Calculated properties

Compound & Symmetry & Method & Calculated lowest direct band-gap energy E_dir [eV] \\
\hline
KHI2 & I4/mcm, tetragonal & rSCAN & 4.327 \\
In2SnF4 & I4/mmm, tetragonal & HSE06 hybrid DFT & 2.792 \\